Relaxed structures from a DFT study of these cases:
- Mg on Ga's site with added H near the interface of amorphous Al2O3 on β-Ga2O3(-201)
- Mg on Ga's site near the interface of amorphous Al2O3 on β-Ga2O3(-201)

They can include metastable forms and reference structures, such as a clean host or a free molecule. Learned potentials proposed many of the starting structures, and made any amorphous part.

A periodic cell (Al48Ga59MgO162, net moment 1 μB), relaxed in r2SCAN:
270
Lattice="10.5862 0 0 0.3246 10.5813 0 0 0 25.3893" pbc="T T T"
Al 0.444 9.935 0.034
Ga 5.948 8.683 0.134
Ga 3.66 6.661 0.233
Ga 9.86 2.25 0.349
Ga 7.805 0.148 0.423
Ga 1.68 4.226 0.471
O 3.371 4.855 0.808
O 5.432 6.941 0.775
O 7.603 9.065 1.01
O 0.973 2.65 1.067
O 0.39 5.506 1.068
O 4.752 9.96 1.097
O 9.575 0.466 1.161
O 3.871 1.913 1.241
O 6.187 4.025 1.163
O 8.378 6.13 1.157
O 6.642 1.444 1.251
O 2.587 7.705 1.274
O 10.477 8.493 1.297
O 1.833 10.43 1.307
O 8.781 3.392 1.376
Ga 6.441 5.884 2.025
Ga 4.331 3.764 2.093
Ga 2.066 1.599 2.24
Ga 8.68 8.024 2.189
Ga 3.198 9.277 2.179
Ga 1.029 7.194 2.26
Ga 5.051 0.796 2.436
Ga 7.258 2.9 2.493
Ga 9.365 4.95 2.488
Ga 10.832 10.113 2.634
O 2.742 3.22 3.14
O 4.924 5.313 3.121
O 7.107 7.363 3.139
O 3.304 0.384 3.299
O 5.495 2.525 3.333
O 9.886 6.718 3.255
O 7.656 4.636 3.356
O 2.071 6.024 3.409
O 4.287 8.18 3.397
O 1.48 8.834 3.407
O 9.245 9.451 3.438
O 0.614 1.079 3.476
O 10.518 3.916 3.542
O 6.458 10.246 3.485
O 8.328 1.756 3.578
Ga 3.776 6.496 3.97
Ga 5.98 8.532 4.022
Ga 1.648 4.36 4.076
Ga 7.786 0.1 4.165
Ga 10.002 2.263 4.163
Ga 9.751 6.88 5.144
Ga 3.194 0.522 5.171
Ga 5.377 2.65 5.205
Ga 7.555 4.767 5.218
Ga 1.38 8.954 5.263
O 4.908 0.95 5.691
O 7.084 3.07 5.733
O 9.271 5.192 5.701
O 0.858 7.266 5.715
O 3.078 9.421 5.726
O 4.218 3.849 5.922
O 1.488 4.483 5.928
O 6.402 5.968 5.927
O 3.663 6.607 5.859
O 8.603 8.061 5.936
O 5.867 8.71 5.891
O 7.69 0.259 5.997
O 2.056 1.723 5.951
O 9.87 2.387 6
O 10.787 10.172 5.97
Ga 4.848 5.387 6.946
Ga 0.508 1.132 6.998
Ga 8.108 2.026 7.026
Ga 2.679 3.257 6.979
Ga 10.287 4.14 6.992
Ga 1.895 6.236 6.967
Ga 7.051 7.489 6.963
Ga 4.096 8.355 6.952
Ga 9.237 9.584 6.999
Ga 6.261 10.484 6.977
O 2.516 7.792 7.934
O 4.715 9.906 7.949
O 9.322 0.774 8.008
O 6.545 1.449 7.997
O 0.92 2.9 7.995
O 8.726 3.575 8.006
O 3.109 5.02 7.974
O 0.336 5.661 7.976
O 5.283 7.122 7.963
O 7.463 9.228 7.99
O 1.555 0.056 8.199
O 3.734 2.183 8.181
O 5.9 4.316 8.187
O 8.095 6.416 8.193
O 10.281 8.512 8.205
Ga 3.245 0.504 8.767
Ga 5.402 2.651 8.789
Ga 7.575 4.766 8.806
Ga 9.784 6.845 8.802
Ga 1.386 8.96 8.806
Ga 5.175 7.266 9.845
Ga 9.216 0.898 9.874
Ga 0.803 3.044 9.865
Ga 2.972 5.157 9.859
Ga 7.356 9.352 9.864
O 0.318 1.362 10.423
O 2.515 3.453 10.39
O 4.681 5.584 10.418
O 6.883 7.665 10.414
O 9.04 9.805 10.43
O 4.048 8.495 10.529
O 3.139 0.663 10.615
O 8.056 2.105 10.639
O 5.312 2.776 10.646
O 10.219 4.23 10.631
O 1.776 6.305 10.577
O 1.21 9.149 10.627
O 6.204 10.572 10.613
O 7.474 4.884 10.667
O 9.65 6.979 10.656
Ga 1.372 0.256 11.63
Ga 6.489 1.524 11.635
Mg 2.461 7.872 11.647
Ga 4.634 9.954 11.595
Ga 3.541 2.402 11.655
Ga 8.679 3.659 11.655
Ga 5.701 4.534 11.698
Ga 0.296 5.777 11.662
Ga 7.91 6.626 11.709
Ga 10.116 8.727 11.667
O 1.995 1.811 12.646
O 4.759 1.181 12.707
O 6.941 3.293 12.736
O 4.147 3.938 12.672
O 6.353 6.053 12.717
O 8.531 8.174 12.666
O 2.926 9.676 12.671
O 10.723 10.279 12.667
O 9.12 5.393 12.778
O 0.631 7.502 12.786
O 5.678 8.912 12.847
O 7.518 0.46 12.861
O 9.712 2.593 12.86
O 1.31 4.685 12.862
O 3.497 6.819 12.97
Ga 9.228 0.903 13.33
Ga 0.834 3.007 13.378
Ga 2.991 5.153 13.447
Ga 7.367 9.35 13.388
Ga 5.167 7.255 13.454
Al 2.832 9.732 14.414
Al 4.692 1.213 14.49
Al 6.899 3.374 14.519
Al 9.162 5.475 14.588
Al 0.577 7.623 14.563
O 6.314 1.756 15.018
O 4.487 10.167 14.986
O 8.549 3.859 15.114
O 0.205 5.963 15.137
O 2.184 8.232 15.137
O 1.329 0.223 15.176
O 9.104 0.976 15.189
O 0.753 2.899 15.223
O 5.68 4.511 15.227
O 2.891 5.027 15.269
O 8.042 6.661 15.331
O 5.366 7.37 15.318
O 7.287 9.49 15.252
O 3.556 2.3 15.361
O 10.019 8.74 15.4
Al 6.451 6.058 15.908
Al 1.895 1.715 15.989
Al 7.361 0.653 16.056
Al 4.079 3.891 16.091
Al 10.545 10.339 16.142
Al 9.67 2.715 16.213
Al 5.6 9.039 16.155
Al 1.383 5.15 16.431
Al 8.491 8.274 16.402
Al 2.376 8.295 16.921
O 5.733 0.112 17.145
O 0.12 1.352 17.133
O 7.987 2.196 17.123
O 10.506 4.161 17.196
O 8.759 10.169 17.225
O 6.776 8.07 17.341
O 3.978 9.042 17.263
O 2.672 4.157 17.435
O 6.932 5.244 17.401
O 1.552 6.775 17.358
O 2.639 1.032 17.547
O 1.067 9.421 17.472
O 5.12 3.481 17.704
O 9.334 7.193 17.707
Al 4.128 0.133 17.907
Al 6.995 3.408 18.094
Al 1.119 0.412 18.25
Al 8.213 5.956 18.355
Al 7.7 0.506 18.691
Al 3.822 4.109 18.729
Al 0.351 7.45 18.662
Al 10.228 4.129 18.919
O 8.473 4.265 18.988
Al 6.617 8.267 19.102
O 6.652 1.91 19.228
O 10.705 5.776 19.563
O 4.36 0.449 19.668
O 4.158 5.566 19.665
O 7.484 6.815 19.723
O 2.066 7.921 19.663
O 4.912 8.341 19.713
O 7.543 9.637 19.698
O 1.06 0.204 19.937
O 9.105 0.749 19.852
O 0.451 2.906 19.897
O 10.254 8.636 19.912
O 3.477 2.947 20.022
Al 3.587 7.181 20.11
Al 5.196 2.075 20.298
Al 1.937 3.106 20.841
Al 4.406 9.715 20.796
Al 1.196 9.105 20.881
Al 8.986 9.563 20.918
Al 10.557 1.326 20.953
O 5.801 3.725 20.981
Al 5.007 5.304 21.343
Al 0.312 5.838 21.31
Al 7.963 6.491 21.397
O 1.654 4.689 21.691
O 9.225 5.247 21.836
O 4.062 6.874 21.799
O 2.888 9.467 21.761
O 10.555 10.265 21.9
O 5.364 1.483 21.99
O 1.555 1.841 21.966
O 0.854 7.366 22.001
O 8.614 8.031 21.95
O 6.383 6.246 22.073
O 5.533 9.32 22.083
O 9.456 2.213 22.204
O 7.789 0.004 22.276
Al 6.133 0.08 22.753
Al 5.589 3.144 22.782
O 4.272 4.417 22.772
Al 5.458 7.647 22.834
Al 8.867 3.748 22.896
Al 9.225 0.649 23.226
Al 2.637 4.774 23.196
O 7.179 3.711 23.499
Al 3.087 9.424 23.563
Al 1.728 1.728 23.702
Al 0.958 7.38 23.744
Al 8.602 8.256 23.719
O 6.889 7.953 23.997
O 3.045 0.542 24.106
O 2.047 3.415 24.159
O 2.181 6.157 24.209
O 9.85 7.02 24.246
O 4.247 8.174 24.183
O 1.502 8.968 24.248
O 0.213 1.029 24.338
O 5.263 2.42 24.419
O 9.749 4.136 24.391
O 9.39 9.719 24.378
O 6.193 10.499 24.502
O 8.244 1.659 24.654
Al 4.484 0.97 25.163
Al 6.812 2.884 25.169
Al 9.574 5.631 25.307

A periodic cell (Al48Ga59MgO162, charge -1), relaxed in r2SCAN:
270
Lattice="10.5862 0 0 0.3246 10.5813 0 0 0 25.3893" pbc="T T T"
Al 0.46 9.933 0.03
Ga 5.968 8.68 0.123
Ga 3.676 6.656 0.221
Ga 9.876 2.251 0.348
Ga 7.828 0.143 0.418
Ga 1.689 4.233 0.449
O 3.38 4.852 0.817
O 5.449 6.937 0.778
O 7.607 9.072 1.028
O 0.984 2.665 1.08
O 0.399 5.514 1.069
O 4.763 9.951 1.101
O 9.592 0.466 1.175
O 3.881 1.909 1.238
O 6.203 4.018 1.159
O 8.388 6.131 1.16
O 6.651 1.433 1.261
O 2.607 7.694 1.281
O 10.489 8.49 1.307
O 1.849 10.427 1.312
O 8.806 3.386 1.399
Ga 6.456 5.88 2.023
Ga 4.341 3.759 2.089
Ga 2.078 1.598 2.233
Ga 8.691 8.021 2.186
Ga 3.213 9.273 2.174
Ga 1.04 7.187 2.254
Ga 5.067 0.789 2.425
Ga 7.271 2.894 2.486
Ga 9.38 4.945 2.482
Ga 10.844 10.108 2.632
O 4.937 5.308 3.123
O 7.12 7.358 3.147
O 2.761 3.21 3.154
O 3.316 0.382 3.297
O 5.505 2.524 3.332
O 9.894 6.713 3.257
O 7.664 4.635 3.355
O 2.079 6.021 3.414
O 4.295 8.178 3.403
O 1.49 8.83 3.409
O 9.257 9.445 3.447
O 0.628 1.076 3.481
O 6.464 10.246 3.497
O 8.334 1.755 3.588
O 10.527 3.918 3.554
Ga 3.786 6.492 3.965
Ga 5.99 8.529 4.021
Ga 1.661 4.354 4.075
Ga 7.796 0.096 4.163
Ga 10.012 2.26 4.158
Ga 9.751 6.881 5.14
Ga 3.195 0.524 5.165
Ga 5.377 2.651 5.199
Ga 7.556 4.768 5.213
Ga 1.381 8.954 5.261
O 4.906 0.954 5.694
O 7.083 3.073 5.734
O 9.269 5.195 5.704
O 0.857 7.268 5.718
O 3.078 9.424 5.728
O 4.219 3.849 5.923
O 1.492 4.483 5.929
O 6.403 5.967 5.928
O 3.665 6.607 5.858
O 8.603 8.06 5.938
O 5.868 8.71 5.891
O 7.691 0.258 5.997
O 2.058 1.722 5.954
O 9.872 2.387 5.998
O 10.788 10.171 5.972
Ga 4.848 5.387 6.947
Ga 4.096 8.355 6.949
Ga 0.508 1.133 7
Ga 8.107 2.026 7.022
Ga 2.679 3.257 6.981
Ga 10.287 4.14 6.988
Ga 1.895 6.235 6.965
Ga 7.05 7.489 6.965
Ga 9.236 9.585 7.001
Ga 6.26 10.485 6.974
O 2.515 7.792 7.933
O 4.715 9.906 7.948
O 9.319 0.775 8.008
O 6.544 1.45 7.996
O 0.918 2.901 7.995
O 8.725 3.575 8.003
O 3.107 5.021 7.975
O 0.335 5.662 7.975
O 5.28 7.123 7.963
O 7.459 9.23 7.99
O 1.556 0.054 8.197
O 3.734 2.182 8.181
O 5.899 4.314 8.187
O 8.094 6.414 8.191
O 10.28 8.51 8.201
Ga 3.245 0.502 8.77
Ga 5.402 2.649 8.792
Ga 7.574 4.764 8.807
Ga 9.783 6.844 8.803
Ga 1.384 8.96 8.806
Ga 5.162 7.272 9.846
Ga 9.202 0.904 9.876
Ga 0.793 3.049 9.867
Ga 2.96 5.162 9.862
Ga 7.341 9.36 9.866
O 0.308 1.364 10.411
O 2.506 3.455 10.383
O 4.671 5.587 10.411
O 6.873 7.668 10.403
O 9.03 9.807 10.418
O 4.033 8.502 10.526
O 5.863 -0.001 10.608
O 3.129 0.667 10.614
O 8.039 2.112 10.63
O 5.3 2.78 10.646
O 10.206 4.237 10.625
O 1.762 6.311 10.575
O 1.197 9.152 10.623
O 7.464 4.888 10.664
O 9.64 6.984 10.653
Ga 1.356 0.261 11.63
Ga 6.475 1.529 11.642
Ga 4.619 9.96 11.603
Ga 3.528 2.405 11.659
Ga 8.666 3.663 11.657
Ga 5.688 4.539 11.7
Ga 0.281 5.783 11.667
Ga 7.895 6.633 11.707
Mg 2.446 7.878 11.65
Ga 10.1 8.734 11.668
O 1.977 1.82 12.634
O 4.743 1.185 12.711
O 6.927 3.297 12.732
O 4.13 3.946 12.664
O 6.336 6.062 12.706
O 8.513 8.183 12.656
O 2.903 9.678 12.665
O 10.703 10.288 12.656
O 7.51 0.459 12.848
O 9.704 2.59 12.846
O 9.107 5.401 12.77
O 0.613 7.51 12.789
O 5.673 8.91 12.832
O 1.3 4.686 12.854
O 3.486 6.821 12.963
Ga 9.213 0.907 13.347
Ga 0.82 3.011 13.384
Ga 7.354 9.356 13.401
Ga 2.976 5.158 13.453
Ga 5.154 7.261 13.459
Al 2.798 9.736 14.412
Al 4.67 1.208 14.504
Al 6.882 3.377 14.522
Al 9.141 5.485 14.586
Al 0.552 7.633 14.573
O 6.295 1.76 15.01
O 4.455 10.154 14.955
O 8.535 3.868 15.088
O 0.185 5.966 15.127
O 2.158 8.237 15.139
O 1.299 0.235 15.16
O 9.084 0.986 15.192
O 0.735 2.908 15.22
O 5.664 4.523 15.21
O 2.872 5.03 15.27
O 8.02 6.67 15.319
O 5.346 7.373 15.316
O 7.267 9.492 15.252
O 3.528 2.301 15.359
O 9.989 8.75 15.4
Al 6.435 6.063 15.909
Al 1.86 1.711 16.004
Al 7.312 0.664 16.104
Al 4.06 3.892 16.093
Al 9.643 2.722 16.209
Al 5.567 9.051 16.155
Al 10.508 10.349 16.162
Al 1.358 5.152 16.436
Al 8.464 8.291 16.415
Al 2.344 8.306 16.933
O 5.655 0.12 17.076
O 0.109 1.366 17.13
O 7.978 2.237 17.093
O 10.477 4.168 17.187
O 8.728 10.194 17.233
O 1.519 6.78 17.347
O 6.757 8.081 17.338
O 3.949 9.039 17.26
O 2.641 4.165 17.44
O 6.924 5.245 17.393
O 2.608 1.031 17.549
O 1.041 9.439 17.46
O 5.091 3.509 17.668
O 9.315 7.191 17.704
Al 4.095 0.133 17.91
Al 6.971 3.403 18.088
Al 1.082 0.414 18.28
Al 8.205 5.947 18.354
Al 3.807 4.11 18.722
Al 0.334 7.43 18.677
Al 7.795 0.552 18.796
Al 10.215 4.107 18.915
O 8.461 4.261 18.988
Al 6.63 8.279 19.104
O 6.619 1.919 19.179
O 10.709 5.747 19.554
O 2.101 7.901 19.644
O 4.362 0.439 19.667
O 4.175 5.555 19.664
O 7.479 6.81 19.718
O 4.925 8.337 19.714
O 7.542 9.643 19.702
O 9.137 0.692 19.887
O 0.457 2.877 19.867
O 10.297 8.585 19.922
O 1.163 0.172 19.955
O 3.486 2.938 20.009
Al 3.61 7.171 20.11
Al 5.209 2.061 20.281
Al 1.935 3.067 20.822
Al 4.409 9.709 20.795
Al 10.522 1.276 20.895
Al 1.227 9.102 20.85
Al 9.05 9.611 20.855
O 5.812 3.716 20.981
Al 5.029 5.295 21.342
Al 0.328 5.822 21.3
Al 7.986 6.497 21.388
O 1.664 4.659 21.675
O 9.24 5.24 21.836
O 4.088 6.86 21.8
O 2.911 9.429 21.774
O 8.639 8.034 21.924
O 10.596 10.242 21.919
O 5.388 1.471 21.982
O 1.572 1.823 21.959
O 0.897 7.323 22.008
O 6.409 6.237 22.075
O 5.541 9.314 22.085
O 9.493 2.21 22.237
O 8.139 10.552 22.318
Al 6.156 0.067 22.747
Al 5.606 3.132 22.769
O 4.29 4.41 22.776
Al 5.482 7.639 22.825
Al 8.89 3.737 22.895
Al 9.259 0.644 23.212
Al 2.646 4.757 23.176
O 7.193 3.701 23.497
Al 3.101 9.408 23.561
Al 1.737 1.716 23.682
Al 0.975 7.367 23.739
Al 8.623 8.287 23.674
O 6.914 7.958 23.992
O 3.055 0.528 24.107
O 2.06 3.403 24.155
O 2.192 6.131 24.217
O 9.861 7.036 24.243
O 4.266 8.156 24.189
O 1.523 8.949 24.264
O 0.236 1.022 24.358
O 5.273 2.414 24.414
O 9.755 4.144 24.405
O 9.412 9.723 24.4
O 6.199 10.493 24.502
O 8.259 1.665 24.676
Al 4.491 0.966 25.152
Al 6.823 2.878 25.155
Al 9.582 5.651 25.3

A periodic cell (Al48Ga59MgO162, charge -1), relaxed in HSE06:
270
Lattice="10.5862 0 0 0.3246 10.5813 0 0 0 25.3893" pbc="T T T"
Al 0.461 9.939 0.028
Ga 5.966 8.689 0.113
Ga 3.669 6.662 0.22
Ga 7.831 0.15 0.42
Ga 9.871 2.255 0.351
Ga 1.682 4.239 0.442
O 3.371 4.857 0.811
O 5.444 6.945 0.763
O 7.606 9.079 1.015
O 0.984 2.668 1.069
O 0.396 5.518 1.063
O 4.761 9.959 1.1
O 9.592 0.469 1.169
O 3.881 1.912 1.237
O 6.202 4.02 1.156
O 8.389 6.135 1.163
O 6.649 1.439 1.256
O 2.606 7.698 1.287
O 10.487 8.496 1.312
O 1.844 10.429 1.316
O 8.808 3.39 1.405
Ga 6.447 5.892 2.012
Ga 4.335 3.766 2.082
Ga 2.071 1.605 2.232
Ga 8.686 8.032 2.183
Ga 3.212 9.281 2.168
Ga 1.036 7.197 2.257
Ga 5.062 0.798 2.421
Ga 7.266 2.904 2.481
Ga 9.372 4.952 2.481
Ga 10.841 10.113 2.629
O 2.752 3.221 3.142
O 4.928 5.321 3.105
O 7.109 7.371 3.131
O 3.311 0.391 3.297
O 5.501 2.53 3.33
O 9.889 6.72 3.259
O 7.66 4.64 3.356
O 2.076 6.028 3.416
O 4.291 8.184 3.403
O 1.48 8.837 3.413
O 9.246 9.461 3.436
O 0.615 1.087 3.47
O 6.459 10.255 3.494
O 8.326 1.764 3.589
O 10.522 3.925 3.554
Ga 3.781 6.5 3.961
Ga 5.984 8.539 4.016
Ga 1.655 4.361 4.071
Ga 7.789 0.106 4.161
Ga 10.004 2.269 4.156
Ga 9.756 6.878 5.143
Ga 3.198 0.521 5.166
Ga 5.381 2.649 5.198
Ga 7.56 4.765 5.214
Ga 1.383 8.953 5.264
O 4.908 0.953 5.69
O 7.083 3.073 5.733
O 9.271 5.194 5.702
O 0.86 7.267 5.717
O 3.079 9.423 5.724
O 4.228 3.841 5.935
O 1.497 4.48 5.926
O 6.412 5.959 5.941
O 3.671 6.603 5.855
O 8.611 8.054 5.948
O 5.873 8.706 5.887
O 7.692 0.255 5.995
O 2.064 1.714 5.964
O 9.875 2.385 5.997
O 10.795 10.165 5.985
Ga 4.85 5.386 6.949
Ga 4.097 8.355 6.95
Ga 0.509 1.132 7.001
Ga 8.108 2.026 7.024
Ga 2.681 3.256 6.981
Ga 10.287 4.139 6.99
Ga 1.896 6.234 6.966
Ga 7.052 7.489 6.965
Ga 9.236 9.584 7.002
Ga 6.261 10.485 6.974
O 2.511 7.798 7.924
O 4.71 9.911 7.939
O 9.317 0.778 8.01
O 6.539 1.455 7.987
O 0.917 2.904 7.996
O 8.721 3.58 7.995
O 3.106 5.024 7.976
O 0.331 5.666 7.967
O 5.279 7.126 7.963
O 7.457 9.232 7.992
O 1.556 0.054 8.203
O 3.734 2.182 8.187
O 5.899 4.314 8.194
O 8.094 6.415 8.197
O 10.281 8.511 8.207
Ga 3.244 0.504 8.771
Ga 5.401 2.651 8.794
Ga 7.573 4.766 8.808
Ga 9.782 6.846 8.804
Ga 1.383 8.962 8.807
Ga 5.17 7.264 9.849
Ga 9.207 0.898 9.88
Ga 0.799 3.041 9.87
Ga 2.967 5.154 9.866
Ga 7.348 9.354 9.87
O 0.313 1.358 10.409
O 2.511 3.449 10.382
O 4.676 5.582 10.411
O 6.878 7.664 10.402
O 9.035 9.803 10.417
O 4.046 8.49 10.539
O 3.138 0.658 10.616
O 8.048 2.101 10.645
O 5.308 2.771 10.648
O 10.216 4.224 10.639
O 1.773 6.297 10.591
O 1.204 9.144 10.626
O 6.198 10.569 10.623
O 7.472 4.88 10.666
O 9.649 6.976 10.655
Ga 1.36 0.256 11.632
Ga 6.479 1.523 11.65
Ga 4.625 9.953 11.608
Ga 3.533 2.4 11.663
Ga 8.671 3.657 11.662
Ga 5.693 4.534 11.704
Ga 0.287 5.777 11.673
Ga 7.901 6.629 11.71
Mg 2.453 7.871 11.658
Ga 10.105 8.729 11.672
O 1.976 1.82 12.626
O 8.511 8.185 12.648
O 10.701 10.291 12.648
O 4.746 1.187 12.719
O 6.929 3.297 12.739
O 4.129 3.949 12.656
O 6.336 6.062 12.699
O 2.907 9.678 12.669
O 9.11 5.399 12.775
O 0.61 7.509 12.798
O 5.676 8.907 12.844
O 7.514 0.455 12.858
O 9.707 2.585 12.853
O 1.301 4.681 12.865
O 3.491 6.816 12.979
Ga 9.215 0.904 13.351
Ga 0.822 3.005 13.386
Ga 7.356 9.354 13.405
Ga 2.978 5.153 13.456
Ga 5.16 7.258 13.463
Al 2.802 9.732 14.416
Al 4.675 1.205 14.513
Al 6.888 3.374 14.528
Al 9.148 5.482 14.59
Al 0.551 7.633 14.581
O 6.299 1.758 15.016
O 4.456 10.153 14.96
O 8.541 3.867 15.091
O 0.19 5.967 15.134
O 2.155 8.238 15.144
O 1.303 0.227 15.163
O 9.088 0.98 15.195
O 0.737 2.89 15.22
O 5.67 4.519 15.218
O 2.873 5.016 15.272
O 8.029 6.665 15.326
O 5.362 7.37 15.318
O 7.273 9.489 15.256
O 3.533 2.295 15.371
O 9.991 8.749 15.41
Al 6.445 6.059 15.91
Al 1.862 1.7 16.005
Al 7.318 0.662 16.108
Al 4.061 3.889 16.105
Al 9.651 2.717 16.209
Al 5.575 9.048 16.158
Al 10.511 10.348 16.166
Al 1.369 5.157 16.444
Al 8.466 8.292 16.422
Al 2.341 8.311 16.936
O 5.654 0.114 17.076
O 0.112 1.36 17.13
O 7.983 2.24 17.09
O 10.496 4.162 17.187
O 8.726 10.199 17.239
O 6.764 8.081 17.343
O 3.95 9.036 17.259
O 2.66 4.184 17.447
O 6.925 5.249 17.396
O 1.519 6.786 17.351
O 2.607 1.022 17.549
O 1.041 9.441 17.463
O 5.098 3.518 17.678
O 9.315 7.194 17.711
Al 4.096 0.126 17.907
Al 6.978 3.405 18.083
Al 1.083 0.413 18.28
Al 8.202 5.955 18.355
Al 3.819 4.12 18.733
Al 0.335 7.43 18.681
Al 7.793 0.551 18.8
Al 10.217 4.113 18.911
O 8.466 4.268 18.976
Al 6.634 8.282 19.107
O 6.623 1.924 19.176
O 10.706 5.751 19.557
O 2.106 7.907 19.646
O 4.362 0.443 19.662
O 4.176 5.564 19.676
O 7.479 6.812 19.721
O 4.929 8.344 19.714
O 7.547 9.643 19.704
O 9.131 0.692 19.895
O 0.451 2.884 19.87
O 10.305 8.588 19.923
O 1.157 0.18 19.954
O 3.482 2.945 20.011
Al 3.614 7.181 20.117
Al 5.211 2.067 20.278
Al 1.93 3.072 20.821
Al 1.23 9.11 20.842
Al 4.411 9.715 20.791
Al 10.517 1.28 20.898
Al 9.056 9.614 20.856
O 5.804 3.719 20.983
Al 5.027 5.301 21.348
Al 0.321 5.823 21.302
Al 7.985 6.5 21.39
O 1.661 4.662 21.672
O 9.234 5.239 21.836
O 4.093 6.868 21.803
O 2.913 9.434 21.767
O 8.644 8.034 21.919
O 10.596 10.246 21.917
O 5.399 1.475 21.975
O 1.564 1.831 21.957
O 0.896 7.318 22.009
O 6.408 6.243 22.076
O 5.538 9.324 22.082
O 9.487 2.211 22.243
O 8.141 10.541 22.33
Al 6.156 0.07 22.747
Al 5.601 3.134 22.765
O 4.285 4.414 22.775
Al 5.482 7.651 22.82
Al 8.883 3.737 22.901
Al 9.262 0.645 23.213
Al 2.642 4.763 23.17
O 7.186 3.695 23.496
Al 3.102 9.414 23.554
Al 1.729 1.724 23.679
Al 0.972 7.372 23.737
Al 8.623 8.303 23.663
O 6.915 7.975 23.981
O 3.047 0.536 24.102
O 2.049 3.413 24.148
O 2.194 6.139 24.213
O 9.858 7.047 24.242
O 4.266 8.166 24.183
O 1.526 8.953 24.262
O 0.234 1.027 24.358
O 5.268 2.414 24.409
O 9.74 4.157 24.407
O 9.418 9.728 24.401
O 6.187 10.499 24.498
O 8.258 1.669 24.681
Al 4.486 0.969 25.149
Al 6.815 2.873 25.152
Al 9.58 5.662 25.299
